Q: What does PET-OMAD-S (machine-learned potential) give for HfTaAl2 [Cmmm]?
A: The formation energy is -0.27 eV per atom.

Task: estimate the rev-vdW-DF2 result for LaLu2Zn [P4mm] (remark: doubtful: it includes the strain energy of another functional's geometry).
Answer: formation energy -0.12 eV per atom

Task: estimate the TPSS result for Sr3PbS4 [P4/mmm] (remark: doubtful: it includes the strain energy of another functional's geometry).
Answer: formation energy -1.84 eV per atom

Q: What does LAK give for Pb5Si2C [P3m1]?
A: The formation energy is 0.60 eV per atom.

Task: estimate the DFT-PBEsol result for Ag2ZnSiSe3S [Pmn21].
Answer: formation energy -0.38 eV per atom

Task: estimate the WC result for TiRhAl2 [P-6m2].
Answer: formation energy -0.52 eV per atom

Task: estimate the MACE-MPA-0+D3(BJ) (machine-learned potential) result for Bi2Se2IBr [Pm].
Answer: formation energy -0.69 eV per atom

Task: estimate the hybrid DFT (HSE06) result for ZrGa2-type TiAl2.
Answer: formation energy -0.48 eV per atom

Task: estimate the DFT-PBEsol result for RbNaTl2Si2 [P4mm].
Answer: formation energy 0.18 eV per atom

Q: What does SCAN give for Y5Ag [P4/mmm] (remark: doubtful: it includes the strain energy of another functional's geometry)?
A: The formation energy is -0.10 eV per atom.

Q: What does PET-MAD-S 1.6 (machine-learned potential) give for Zn4S3Te [Cm]?
A: The formation energy is -0.85 eV per atom.

Q: What does hybrid DFT (HSE06) give for Rb2BaSrSb2 [P-4m2]?
A: The formation energy is -0.79 eV per atom.